When the reaction cyclo[C(CC)CHCHC(CH2)CHCH]* → cyclo[C(CC)CHCHC(CH)CHCH]* + H* on Ru(0001) is calculated with harmonic transition-state theory on RPBE//rev-vdW-DF2, the log10 of the forward rate constant in s⁻¹ (200 °C) is 6.8, the log10 of the forward rate constant in s⁻¹ (300 °C) is 7.8, the log10 of the forward rate constant in s⁻¹ (400 °C) is 8.6 and the log10 of the backward rate constant in s⁻¹ (300 °C, per site at unit coverages) is 7.7.
We ran harmonic transition-state theory on RPBE//rev-vdW-DF2 on splitting of Al(CH3)Br* into co-products AlBr* and CH3* on the (110) face of molybdenum (remark: a bond is so stretched that an adsorbate may be little more than its pieces; the barrier may be far too high, as the path may not begin at the reactant's lowest pose; no saddle, as the path falls straight to the products) and found that its log10 of the forward rate constant in s⁻¹ (200 °C) is 3.7, its log10 of the forward rate constant in s⁻¹ (300 °C) is 5.1 and its log10 of the forward rate constant in s⁻¹ (400 °C) is 6.0.
We ran harmonic transition-state theory on optB88-vdW//rev-vdW-DF2 on the reaction SiCl* + H* → HCl* + Si* on Si-terminated ZrSi2(021) (axes c < a < b) (remark: the same calculation in rev-vdW-DF2 missed its lab check on barriers) and found that its log10 of the forward rate constant in s⁻¹ (200 °C, per site at unit coverages) is -6.8, its log10 of the forward rate constant in s⁻¹ (300 °C, per site at unit coverages) is -3.3, its log10 of the forward rate constant in s⁻¹ (400 °C, per site at unit coverages) is -0.9 and its log10 of the backward rate constant in s⁻¹ (300 °C, per site at unit coverages) is 9.6.
When the reaction cyclo[CH(O)CHCHCHCHCH]* → cyclo[CCHCH(O)CHCHCH]* + H* on Ir(211) is calculated with harmonic transition-state theory on optB88-vdW//rev-vdW-DF2 (remark: the same calculation in rev-vdW-DF2 missed its lab check on barriers), the log10 of the forward rate constant in s⁻¹ (200 °C) is 5.2, the log10 of the forward rate constant in s⁻¹ (300 °C) is 6.6, the log10 of the forward rate constant in s⁻¹ (400 °C) is 7.6 and the log10 of the backward rate constant in s⁻¹ (300 °C, per site at unit coverages) is 8.1.
When the surface reaction C2H6_ads → C2H5_ads + H_ads on HfN(100), Hf/N termination is calculated with harmonic transition-state theory on rev-vdW-DF2 (remark: this method missed its lab check on barriers; the program warned about an electronic state), the log10 of the forward rate constant in s⁻¹ (200 °C) is -0.2, the log10 of the forward rate constant in s⁻¹ (300 °C) is 1.9, the log10 of the forward rate constant in s⁻¹ (400 °C) is 3.3, the log10 of the backward rate constant in s⁻¹ (300 °C, per site at unit coverages) is 0.1 and the log10 of the reaction probability per collision from the gas (300 °C) is -10.3.
We ran harmonic transition-state theory on optB88-vdW//rev-vdW-DF2 on the reaction SiHI* → SiI* + H* on Si-terminated C49-TiSi2(021) (axes a < c < b) (remark: the same calculation in rev-vdW-DF2 missed its lab check on barriers) and found that its log10 of the forward rate constant in s⁻¹ (200 °C) is 9.9, its log10 of the forward rate constant in s⁻¹ (300 °C) is 10.5, its log10 of the forward rate constant in s⁻¹ (400 °C) is 10.9 and its log10 of the backward rate constant in s⁻¹ (300 °C, per site at unit coverages) is 6.9.
When the reaction Rh(cod)* → Rh(cyclo[CH2CH2CHCHCH2CHCHCH])* + H* on Rh(111) (cod: 1,5-cyclooctadiene) is calculated with harmonic transition-state theory on optB88-vdW//rev-vdW-DF2 (remark: the same calculation in rev-vdW-DF2 missed its lab check on barriers), the log10 of the forward rate constant in s⁻¹ (200 °C) is 2.4, the log10 of the forward rate constant in s⁻¹ (300 °C) is 4.2, the log10 of the forward rate constant in s⁻¹ (400 °C) is 5.4 and the log10 of the backward rate constant in s⁻¹ (300 °C, per site at unit coverages) is 4.8.
We ran harmonic transition-state theory on r2SCAN+rVV10//rev-vdW-DF2 on the surface reaction CoCl2_ads → CoCl_ads + Cl_ads on CoSi2(110), Co/Si termination (remark: the same calculation in rev-vdW-DF2 missed its lab check on barriers; it probably has a faster way to split) and found that its log10 of the forward rate constant in s⁻¹ (200 °C) is 12.6, its log10 of the forward rate constant in s⁻¹ (300 °C) is 12.8, its log10 of the forward rate constant in s⁻¹ (400 °C) is 12.9, its log10 of the backward rate constant in s⁻¹ (300 °C, per site at unit coverages) is 3.4 and its log10 of the reaction probability per collision from the gas (300 °C) is 0.0.
We ran harmonic transition-state theory on optB88-vdW//rev-vdW-DF2 on the reaction between adsorbed Al(N(CH3)2)2 and adsorbed TiI4 yielding Al(N(CH3)2)2I and TiI3 adsorbates on aluminum-terminated Al3Ti(110) (remark: the same calculation in rev-vdW-DF2 missed its lab check on barriers; the saddle is only one stage's, and another may be higher; DFT didn't follow the whole path) and found that its log10 of the forward rate constant in s⁻¹ (200 °C, per site at unit coverages) is 10.3, its log10 of the forward rate constant in s⁻¹ (300 °C, per site at unit coverages) is 10.6, its log10 of the forward rate constant in s⁻¹ (400 °C, per site at unit coverages) is 10.8 and its log10 of the backward rate constant in s⁻¹ (300 °C, per site at unit coverages) is 8.6.
When the reaction Si3H8* + Cl* → SiH3SiH2SiH2* + HCl* on Si-terminated hexagonal MoSi2(10-11) is calculated with harmonic transition-state theory on r2SCAN+rVV10//rev-vdW-DF2 (remark: the same calculation in rev-vdW-DF2 missed its lab check on barriers; a lower path, on which other bonds change too, may exist), the log10 of the forward rate constant in s⁻¹ (200 °C, per site at unit coverages) is -6.0, the log10 of the forward rate constant in s⁻¹ (300 °C, per site at unit coverages) is -2.8 and the log10 of the forward rate constant in s⁻¹ (400 °C, per site at unit coverages) is -0.5.
We ran harmonic transition-state theory on r2SCAN+rVV10//rev-vdW-DF2 on the elementary step chain-C6* → CCCCC* + C* on Al3Ta(110) (Al termination) (chain-C6: a chain of bare carbon atoms) (remark: the same calculation in rev-vdW-DF2 missed its lab check on barriers) and found that its log10 of the forward rate constant in s⁻¹ (200 °C) is -3.4, its log10 of the forward rate constant in s⁻¹ (300 °C) is -0.7, its log10 of the forward rate constant in s⁻¹ (400 °C) is 1.2 and its log10 of the backward rate constant in s⁻¹ (300 °C, per site at unit coverages) is 7.4.
We ran harmonic transition-state theory on RPBE//rev-vdW-DF2 on the reaction Al(CH3)3* → Al(CH3)2* + CH3* on Al/Ni-terminated NiAl(110) precovered with 1.8 (Cp) per nm² (1.64 nm² surface supercell) (remark: may be too fast, as any rise to the separated fragments isn't counted) and found that its log10 of the forward rate constant in s⁻¹ (200 °C) is 6.4, its log10 of the forward rate constant in s⁻¹ (300 °C) is 7.5, its log10 of the forward rate constant in s⁻¹ (400 °C) is 8.2 and its log10 of the reaction probability per collision from the gas (300 °C, if the layer doesn't block it) is -9.5.
When the surface reaction RhH(CO)2(ads) + H(ads) → Rh(CO)2(ads) + H2(ads) on Al/Rh-terminated RhAl(110) is calculated with harmonic transition-state theory on RPBE//rev-vdW-DF2, the log10 of the forward rate constant in s⁻¹ (200 °C, per site at unit coverages) is -5.0, the log10 of the forward rate constant in s⁻¹ (300 °C, per site at unit coverages) is -1.4, the log10 of the forward rate constant in s⁻¹ (400 °C, per site at unit coverages) is 1.0 and the log10 of the backward rate constant in s⁻¹ (300 °C, per site at unit coverages) is 0.0.
When the reaction CpH* → (Cp)* + H* on Si-terminated MnP-type RhSi(011) (axes b < a < c) is calculated with harmonic transition-state theory on optB88-vdW//rev-vdW-DF2 (remark: the same calculation in rev-vdW-DF2 missed its lab check on barriers), the log10 of the forward rate constant in s⁻¹ (200 °C) is 2.9, the log10 of the forward rate constant in s⁻¹ (300 °C) is 4.7, the log10 of the forward rate constant in s⁻¹ (400 °C) is 6.1, the log10 of the backward rate constant in s⁻¹ (300 °C, per site at unit coverages) is 6.1 and the log10 of the reaction probability per collision from the gas (300 °C) is 0.0.
We ran harmonic transition-state theory on optB88-vdW//rev-vdW-DF2 on the reaction WH2Cp2* → WH2(cyclo[CCHCHCHCH])(Cp)* + H* on W(110) (remark: the same calculation in rev-vdW-DF2 missed its lab check on barriers; it probably has a faster way to split) and found that its log10 of the forward rate constant in s⁻¹ (200 °C) is 6.4, its log10 of the forward rate constant in s⁻¹ (300 °C) is 7.7, its log10 of the forward rate constant in s⁻¹ (400 °C) is 8.6, its log10 of the backward rate constant in s⁻¹ (300 °C, per site at unit coverages) is -0.2 and its log10 of the reaction probability per collision from the gas (300 °C) is 0.0.
When the reaction Co(acac)2* + H* → Co(acac)* + Hacac* on Co/Si-terminated CoSi(100) (Hacac: acetylacetone (enol), acac: acetylacetonate) is calculated with harmonic transition-state theory on r2SCAN+rVV10//rev-vdW-DF2 (remark: the same calculation in rev-vdW-DF2 missed its lab check on barriers; DFT didn't follow the whole path; the slab's lower magnetic state isn't used), the log10 of the forward rate constant in s⁻¹ (200 °C, per site at unit coverages) is -2.5, the log10 of the forward rate constant in s⁻¹ (300 °C, per site at unit coverages) is 0.4 and the log10 of the forward rate constant in s⁻¹ (400 °C, per site at unit coverages) is 2.5.
We ran harmonic transition-state theory on r2SCAN+rVV10//rev-vdW-DF2 on scission of surface-bound Ti(NH2)I4 into surface-bound TiI4 and NH2 on the N/Ti termination of TiN(100) (remark: the same calculation in rev-vdW-DF2 missed its lab check on barriers) and found that its log10 of the forward rate constant in s⁻¹ (200 °C) is -2.5, its log10 of the forward rate constant in s⁻¹ (300 °C) is 0.6 and its log10 of the forward rate constant in s⁻¹ (400 °C) is 2.8.
We ran harmonic transition-state theory on rev-vdW-DF2 on Al(CH3)_ads + H_ads → Al_ads + CH4_ads on the (111) surface of nickel (remark: this method missed its lab check on barriers) and found that its log10 of the forward rate constant in s⁻¹ (200 °C, per site at unit coverages) is -7.2, its log10 of the forward rate constant in s⁻¹ (300 °C, per site at unit coverages) is -3.7, its log10 of the forward rate constant in s⁻¹ (400 °C, per site at unit coverages) is -1.3 and its log10 of the backward rate constant in s⁻¹ (300 °C, per site at unit coverages) is 1.5.
When the reaction CH3C(CH2)2NH2* → CH3C(CH)(CH2)NH2* + H* on Mo/N-terminated β-Mo2N(001) is calculated with harmonic transition-state theory on rev-vdW-DF2 (remark: this method missed its lab check on barriers), the log10 of the forward rate constant in s⁻¹ (200 °C) is 7.0, the log10 of the forward rate constant in s⁻¹ (300 °C) is 8.0, the log10 of the forward rate constant in s⁻¹ (400 °C) is 8.8 and the log10 of the backward rate constant in s⁻¹ (300 °C, per site at unit coverages) is 6.8.
When CH2CNH(a) → CH2CN(a) + H(a) on the Si-terminated (111) face of NiSi2 is calculated with harmonic transition-state theory on rev-vdW-DF2 (remark: this method missed its lab check on barriers), the log10 of the forward rate constant in s⁻¹ (200 °C) is -1.3, the log10 of the forward rate constant in s⁻¹ (300 °C) is 1.4, the log10 of the forward rate constant in s⁻¹ (400 °C) is 3.3, the log10 of the backward rate constant in s⁻¹ (300 °C, per site at unit coverages) is 3.0 and the log10 of the reaction probability per collision from the gas (300 °C) is -0.4.
When SiHCl* -> SiCl* + H* on PtSi(011) with Si termination, in the b < a < c setting is calculated with harmonic transition-state theory on rev-vdW-DF2 (remark: this method missed its lab check on barriers), the log10 of the forward rate constant in s⁻¹ (200 °C) is 8.9, the log10 of the forward rate constant in s⁻¹ (300 °C) is 9.7, the log10 of the forward rate constant in s⁻¹ (400 °C) is 10.3 and the log10 of the backward rate constant in s⁻¹ (300 °C, per site at unit coverages) is 5.6.
We ran harmonic transition-state theory on r2SCAN+rVV10//rev-vdW-DF2 on the reaction Co(Cp)* + H* → Co* + CpH* on Al/Co-terminated CoAl(110) (remark: the same calculation in rev-vdW-DF2 missed its lab check on barriers; the energy of spin polarization is rev-vdW-DF2's; may be too high, as its change with spin is borrowed; the saddle is only one stage's, and another may be higher; the barrier may be too low, as DFT didn't follow the whole path; DFT didn't follow the whole path; the slab's lower magnetic state isn't used) and found that its log10 of the forward rate constant in s⁻¹ (200 °C, per site at unit coverages) is -11.6, its log10 of the forward rate constant in s⁻¹ (300 °C, per site at unit coverages) is -7.4 and its log10 of the forward rate constant in s⁻¹ (400 °C, per site at unit coverages) is -4.5.
We ran harmonic transition-state theory on optB88-vdW//rev-vdW-DF2 on the CH3CHC* → CH2CHC* + H* step on the Al-terminated γ-TiAl(110) slab (remark: the same calculation in rev-vdW-DF2 missed its lab check on barriers) and found that its log10 of the forward rate constant in s⁻¹ (200 °C) is 2.1, its log10 of the forward rate constant in s⁻¹ (300 °C) is 4.0, its log10 of the forward rate constant in s⁻¹ (400 °C) is 5.3 and its log10 of the backward rate constant in s⁻¹ (300 °C, per site at unit coverages) is 3.2.
We ran harmonic transition-state theory on optB88-vdW//rev-vdW-DF2 on the reaction NO* → N* + O* on Ni/Si-terminated NiSi(111) (remark: the same calculation in rev-vdW-DF2 missed its lab check on barriers) and found that its log10 of the forward rate constant in s⁻¹ (200 °C) is 12.2, its log10 of the forward rate constant in s⁻¹ (300 °C) is 12.3, its log10 of the forward rate constant in s⁻¹ (400 °C) is 12.5 and its log10 of the backward rate constant in s⁻¹ (300 °C, per site at unit coverages) is -10.6.
When the reaction CH3C(CH2)CH3* → CH3C(CH2)CH2* + H* on Al-terminated RuAl(100) precovered with 1.9 tmm per nm² (1.07 nm² cell, tmm: trimethylenemethane) is calculated with harmonic transition-state theory on optB88-vdW//rev-vdW-DF2 (remark: the same calculation in rev-vdW-DF2 missed its lab check on clean surfaces' barriers), the log10 of the forward rate constant in s⁻¹ (200 °C) is 3.5, the log10 of the forward rate constant in s⁻¹ (300 °C) is 5.2, the log10 of the forward rate constant in s⁻¹ (400 °C) is 6.4 and the log10 of the backward rate constant in s⁻¹ (300 °C, per site at unit coverages) is 1.0.
We ran harmonic transition-state theory on RPBE//rev-vdW-DF2 on the surface reaction SiHCH3_ads → CH3_ads + SiH_ads on Mo3Si(110), Si termination and found that its log10 of the forward rate constant in s⁻¹ (200 °C) is -0.7, its log10 of the forward rate constant in s⁻¹ (300 °C) is 1.6, its log10 of the forward rate constant in s⁻¹ (400 °C) is 3.2 and its log10 of the backward rate constant in s⁻¹ (300 °C, per site at unit coverages) is 4.4.
When CH3CH* dissociation to CH3C* + H* at the (111) surface of platinum is calculated with harmonic transition-state theory on r2SCAN+rVV10//rev-vdW-DF2 (remark: the same calculation in rev-vdW-DF2 missed its lab check on barriers), the log10 of the forward rate constant in s⁻¹ (200 °C) is 12.2, the log10 of the forward rate constant in s⁻¹ (300 °C) is 12.3, the log10 of the forward rate constant in s⁻¹ (400 °C) is 12.4 and the log10 of the backward rate constant in s⁻¹ (300 °C, per site at unit coverages) is 2.8.
When the breakup of adsorbed Al(CH3CH(CH2)CH3)I into surface-bound AlI and CH3CH(CH2)CH3 fragments on the Al/Sc-terminated (111) face of Al3Sc is calculated with harmonic transition-state theory on r2SCAN+rVV10//rev-vdW-DF2 (remark: the same calculation in rev-vdW-DF2 missed its lab check on barriers), the log10 of the forward rate constant in s⁻¹ (200 °C) is -0.7, the log10 of the forward rate constant in s⁻¹ (300 °C) is 1.6, the log10 of the forward rate constant in s⁻¹ (400 °C) is 3.3 and the log10 of the backward rate constant in s⁻¹ (300 °C, per site at unit coverages) is 4.9.
We ran harmonic transition-state theory on r2SCAN+rVV10//rev-vdW-DF2 on Al(CH2CHCH2)* → Al* + CH2CHCH2* on the Al/Ir-terminated IrAl(110) surface (remark: the same calculation in rev-vdW-DF2 missed its lab check on barriers) and found that its log10 of the forward rate constant in s⁻¹ (200 °C) is 5.3, its log10 of the forward rate constant in s⁻¹ (300 °C) is 6.6, its log10 of the forward rate constant in s⁻¹ (400 °C) is 7.5 and its log10 of the backward rate constant in s⁻¹ (300 °C, per site at unit coverages) is 5.2.